Calculated properties

crystal  symmetry  case  method  surface energy per unit area [J/m2]
IrB  P-6m2  (20-21) surface  r2SCAN  2.07
Laves phase CsBi2 (210) surface  -  -  r2SCAN+rVV10  0.34
Ti7GeO16  P1  (011) surface  r2SCAN  1.08
ZnC2O4  P21/c  (012) surface  r2SCAN  0.28